Computed values

Task: estimate the transition-state theory on optB88-vdW//r²SCAN+rVV10 result for the reaction Mo(cht)(CO)3 → Mo(cht)(CO)2* + CO (Mo(cht)(CO)3 = tricarbonyl(cycloheptatriene)molybdenum) at a full inhibitor layer of acetic acid (bound by AcOH + OH* → C2H3O2* + H2O; 5.4 per nm²) on amorphous Al2O3 with 7.2 OH per nm² (1.11 nm² cell, gas at 10 Pa) (remark: not checked against measurements; a surface atom is drawn up, over an unknown barrier; from a constrained structure, not a true saddle; one patch of a glass that a learned potential made; the final products' energy is unknown; the reference layer relaxed to a lower form; the slab has a lower form; with estimated vibrations).
Answer: log₁₀ of the net reaction rate per surface site (s⁻¹) at 150 °C, side reactions ignored -36.7, log₁₀ of the net reaction rate per surface site (s⁻¹) at 250 °C, side reactions ignored -30.1 and log₁₀ of the net reaction rate per surface site (s⁻¹) at 350 °C, side reactions ignored -25.6

Task: estimate the transition-state theory on r²SCAN+rVV10 result for the reaction [C8H10N]* + Ru(EtCp)2 → EtCp* + [C8H10N]Ru(EtCp)* (Ru(EtCp)2 = bis(ethylcyclopentadienyl)ruthenium) at a full inhibitor layer of N,N-dimethylaniline (bound by PhNMe2 → C8H10N* + ½ H2; 1.9 per nm²) on bare Ru(0001) surface (1.57 nm² cell, gas at 10 Pa) (remark: not checked against measurements; a structure isn't fully relaxed; from a constrained structure, not a true saddle; the final products' energy is unknown; with estimated vibrations).
Answer: log₁₀ of the net reaction rate per surface site (s⁻¹) at 150 °C, side reactions ignored -69.0, log₁₀ of the net reaction rate per surface site (s⁻¹) at 250 °C, side reactions ignored -56.1 and log₁₀ of the net reaction rate per surface site (s⁻¹) at 350 °C, side reactions ignored -47.3

Q: What does transition-state theory on optB88-vdW//r²SCAN+rVV10 give for the reaction [C6H5N]H* + Ru(EtCp)2 → [C6H5N]Ru(EtCp)* + EtCpH (Ru(EtCp)2 = bis(ethylcyclopentadienyl)ruthenium) at a full inhibitor layer of aniline (bound by aniline + OH* → C6H6N* + H2O; 2.7 per nm²), less one molecule per cell, on OH-terminated amorphous TiO2 (4.1 OH nm⁻²) (1.46 nm² cell, gas at 10 Pa) (remark: not checked against measurements; an unconfirmed saddle; one patch of a glass that a learned potential made; the separated products may be too high; with estimated vibrations)?
A: The log₁₀ of the net reaction rate per surface site (s⁻¹) at 150 °C, side reactions ignored is -11.4, the log₁₀ of the net reaction rate per surface site (s⁻¹) at 250 °C, side reactions ignored is -8.2 and the log₁₀ of the net reaction rate per surface site (s⁻¹) at 350 °C, side reactions ignored is -6.9.

Task: estimate the transition-state theory on optB88-vdW//r²SCAN+rVV10 result for the reaction SiH2(NEt2)2 → SiH(NEt2)2* + H* (SiH2(NEt2)2 = bis(diethylamino)silane) at a full inhibitor layer of butanethiol (bound by BuSH → C4H9S* + ½ H2; 5.9 per nm²) on bare Mo(110) surface (1.54 nm² cell, gas at 10 Pa) (remark: not checked against measurements; a surface atom is drawn up, over an unknown barrier; from a constrained structure, not a true saddle; the final products' energy is unknown; with estimated vibrations).
Answer: log₁₀ of the net reaction rate per surface site (s⁻¹) at 150 °C, side reactions ignored -70.5, log₁₀ of the net reaction rate per surface site (s⁻¹) at 250 °C, side reactions ignored -57.7 and log₁₀ of the net reaction rate per surface site (s⁻¹) at 350 °C, side reactions ignored -48.9